First-principles data

Crystal  System  Method  Remark  Result
amorphous HfO2 with 6.7 OH per nm²  reaction O-H* + Hf(MeCp)2Me2 → O-Hf(MeCp)Me2* + MeCpH (Hf(MeCp)2Me2 = dimethylbis(methylcyclopentadienyl)hafnium) at a full inhibitor layer of bis(dimethylamino)dimethylsilane (bound by SiMe2(NMe2)2 + H* → SiC4H12N* + C2H7N; 1.7 per nm²), 1.19 nm² cell  r²SCAN+rVV10  not checked against measurements; a higher saddle may lie on the way; a surface atom is drawn up, over an unknown barrier; an unconfirmed saddle; one patch of a glass that a learned potential made  transition-state energy relative to the separated reactants 2.64 eV; increase in TS energy caused by the inhibitor, relative to the uninhibited surface, each at its best site 2.69 eV
bare Mo(110)  reaction [C5H13O2Si]* + Ru(EtCp)2 → EtCp* + [C5H13O2Si]Ru(EtCp)* (Ru(EtCp)2 = bis(ethylcyclopentadienyl)ruthenium) at a full inhibitor layer of trimethoxy(propyl)silane (bound by Si(nPr)(OMe)3 → SiC5H13O2* + CH2O* + ½ H2; 2.0 per nm²), 1.54 nm² cell  optB88-vdW//r²SCAN+rVV10  not checked against measurements; from a constrained structure, not a true saddle  transition-state energy relative to the separated reactants 3.27 eV; E_a from the adsorbed state 4.24 eV
a-SiO2 slab with 4.1 surface OH per nm²  reaction O-[C3H9Si]* + MoO2Br2 → O-MoOBr2(O[C3H9Si])* at a full inhibitor layer of (dimethylamino)trimethylsilane (bound by SiMe3(NMe2) + H* → SiC3H9* + C2H7N; 2.8 per nm²), 1.45 nm² surface unit cell  rev-vdW-DF2//r²SCAN+rVV10  not checked against measurements; one patch of a glass that a learned potential made; the slab has a lower form  transition-state energy relative to the separated reactants 1.33 eV; E_a from the adsorbed state 1.70 eV; final-state energy with products adsorbed, relative to reactants at infinite separation -0.07 eV
amorphous SiO_x (x = 1.5) in a supercell of composition Si44O66  reaction Si-O + HF → Si-F + H-O of one molecule with one Si-O bond, mean value for 3 representative bonds  rev-vdW-DF2 on r²SCAN+rVV10 geometries  barely checked against measurements; the glass is a bond-switching model; probably about 0.2 eV too low, to judge by coupled cluster on molecules  transition state energy E_TS (referenced to the free gas and pristine glass) 1.06 eV; activation energy relative to the molecule's lowest-energy state next to the bond 1.49 eV
bare W(110)  reaction Ru(EtCp)2 → Ru(EtCp)* + EtCp* (Ru(EtCp)2 = bis(ethylcyclopentadienyl)ruthenium) at a full inhibitor layer of butylphosphonic acid (bound by BuPO3H2 → PC4H10O3* + ½ H2; 5.4 per nm²), 1.48 nm² cell  rev-vdW-DF2//r²SCAN+rVV10  not checked against measurements; a surface atom is drawn up, over an unknown barrier; from a constrained structure, not a true saddle; its electronic state is in doubt  transition-state energy relative to the separated reactants 9.13 eV; E_a from the adsorbed state 9.63 eV; increase in TS energy caused by the inhibitor, relative to the uninhibited surface, each at its best site 12.02 eV
NH2/NH-terminated amorphous Si3N4 (4.3 NH2/nm², 4.3 NH/nm²)  reaction [C11H19O2]* + Hf(NMe2)4 → NMe2* + [C11H19O2]Hf(NMe2)3 (Hf(NMe2)4 = tetrakis(dimethylamido)hafnium) at a full inhibitor layer of 2,2,6,6-tetramethyl-3,5-heptanedione (enol) (bound by Hthd + NH2* → C11H19O2* + NH3; 1.7 per nm²), less one molecule per cell,, 1.16 nm² surface unit cell  rev-vdW-DF2//r²SCAN+rVV10  not checked against measurements; from a constrained structure, not a true saddle; its edge-sharing tetrahedra may be unusually reactive; one patch of a glass that a learned potential made; other bonds change too; the reference layer relaxed to a lower form; the slab has a lower form  transition-state energy relative to the separated reactants 4.07 eV; E_a from the adsorbed state 5.00 eV
amorphous phase of Zn2SiO4  reaction Zn-O + H2O → Zn-OH + H-O of one molecule with one Zn-O bond, one 1.93 Å bond, chosen for its low-lying saddle point, between the attacked Zn (bonded to 4 O) and the leaving O (bonded to 1 Si and 2 Zn, at 107° and 117° to the bond)  PBE0-D3(BJ) on r²SCAN+rVV10 geometries  barely checked against measurements; a learned potential made the glass; other bonds change too; probably about 0.2 eV too low, to judge by coupled cluster on molecules; the search is unsure in glasses with a metal; the attacked bond doesn't fully break  transition state energy E_TS (referenced to the free gas and pristine glass) -0.74 eV
clean Cu(111) surface  reaction [C4H9S]* + HfCl4 → Cl* + [C4H9S]HfCl3 at a full inhibitor layer of butanethiol (bound by BuSH → C4H9S* + ½ H2; 6.1 per nm²), less one molecule per cell,, 1.48 nm² surface unit cell  optB88-vdW//r²SCAN+rVV10  not checked against measurements; from a constrained structure, not a true saddle; the products lie above the transition state; the top may be a constrained point on the way into the layer  transition-state energy relative to the separated reactants 0.31 eV
Si30C10O55H30 supercell representing OSG (SiCOH) with 1 terminal methyl per 3 Si  reaction Si-CH3 + H2 → Si-H + CH4 of one molecule with one Si-CH3 bond, a single 1.84 Å bond, picked for its low TS energy, between the attacked Si (bound to 3 O, 1 C) and the leaving C (bound to 3 H, 1 Si, angles to the bond 109°, 110°, 115°)  r²SCAN+rVV10  barely checked against measurements; the glass is a bond-switching model; other bonds change too; probably about 0.2 eV too low, to judge by coupled cluster on molecules  transition state energy E_TS (referenced to the free gas and pristine glass) 2.85 eV; activation energy relative to the molecule's lowest-energy state next to the bond 2.92 eV
native oxide of molybdenum, modeled as amorphous MoO3 with 4.1 OH per nm²  reaction O-H* + MoO2Cl2 → O-MoO2Cl* + HCl at a full inhibitor layer of butylphosphonic acid (bound by BuPO3H2 + OH* → PC4H10O3* + H2O; 3.4 per nm²), less one molecule per cell,, 1.46 nm² surface unit cell  optB88-vdW//r²SCAN+rVV10  not checked against measurements; from a constrained structure, not a true saddle; one patch of a glass that a learned potential made; the products lie above the transition state; the reference layer relaxed to a lower form  transition-state energy relative to the separated reactants -0.21 eV; increase in TS energy caused by the inhibitor, relative to the uninhibited surface, each at its best site -0.20 eV
amorphous Al2O3 with a surface F density of 7.2 nm⁻²  reaction MoO2Cl2 → MoO2Cl* + Cl* at a full inhibitor layer of aniline (bound by aniline → aniline*; 0.9 per nm²), 1.11 nm² surface unit cell  rev-vdW-DF2//r²SCAN+rVV10  not checked against measurements; from a constrained structure, not a true saddle; one patch of a glass that a learned potential made; the constraint may raise the top; the slab has a lower form  transition-state energy relative to the separated reactants -0.16 eV; E_a from the adsorbed state 0.59 eV
Si27C18O45H54 model of organosilicate glass (SiCOH) with a methyl-to-silicon ratio of 2:3  reaction Si-CH3 + H2O → Si-OH + CH4 of one molecule with one Si-CH3 bond, attack on Si bonded to 3 O and 1 C, cleaving one 1.84 Å bond to C that carries 3 H and 1 Si, at 107°, 112° and 113° to that bond, site chosen for low product energy  rev-vdW-DF2 on r²SCAN+rVV10 geometries  barely checked against measurements; the glass is a bond-switching model; probably about 0.2 eV too low, to judge by coupled cluster on molecules  transition state energy E_TS (referenced to the free gas and pristine glass) 1.92 eV; activation energy relative to the molecule's lowest-energy state next to the bond 2.06 eV
bare Ru(0001)  reaction Ru(EtCp)2 → C14H17Ru* + H* (by C-H scission; Ru(EtCp)2 = bis(ethylcyclopentadienyl)ruthenium) at a full inhibitor layer of butanethiol (bound by BuSH → C4H9S* + ½ H2; 5.7 per nm²), 1.57 nm² cell  r²SCAN+rVV10  not checked against measurements; a structure isn't fully relaxed; from a constrained structure, not a true saddle  transition-state energy relative to the separated reactants 4.67 eV; E_a from the adsorbed state 5.24 eV; increase in TS energy caused by the inhibitor, relative to the uninhibited surface, each at its best site 6.96 eV
bare TiN(100) slab  reaction Ru(chd)(CO)3 → Ru(chd)(CO)2* + CO* (Ru(chd)(CO)3 = tricarbonyl(1,3-cyclohexadiene)ruthenium) at a full inhibitor layer of acetic acid (bound by AcOH → C2H3O2* + ½ H2; 5.6 per nm²), 1.78 nm² surface unit cell  r²SCAN+rVV10  not checked against measurements; from a constrained structure, not a true saddle  transition-state energy relative to the separated reactants 3.16 eV; increase in TS energy caused by the inhibitor, relative to the uninhibited surface, each at its best site 4.09 eV
Si(100)(2×1)-Cl, one Cl atop each dimer atom  etch step (*Si)SiCl3 + Cl(g) → *Si• + SiCl4(g) (Cl• breaking the last Si-Si back bond; once the site has reacted with 2 Cl2; Ge in place of one of the site's Si neighbours), surface unit cell of 1.18 nm²  rev-vdW-DF2//r²SCAN+rVV10  r2SCAN+rVV10 missed its lab check on barriers; a lower path may exist; includes the strain of a crowded layer; semilocal DFT tends to lower or remove radicals' barriers; without the halogen atom's spin-orbit coupling  transition-state energy relative to the separated reactants -0.11 eV
H-containing amorphous SiOCN (11 at.% H, simulated as Si40O40N18C10H14)  reaction Si-C + NH3 → Si-NH2 + H-C of one molecule with one Si-C bond, at one 1.98 Å bond picked for a low transition state and for a low product, with the attacked Si bonded to 2 O, 1 N and 1 C, and the leaving C to 2 H and 2 Si at angles of 97°, 109° and 140° to the bond  rev-vdW-DF2 on r²SCAN+rVV10 geometries  barely checked against measurements; the glass is a bond-switching model; probably about 0.2 eV too low, to judge by coupled cluster on molecules  transition state energy E_TS (referenced to the free gas and pristine glass) 0.50 eV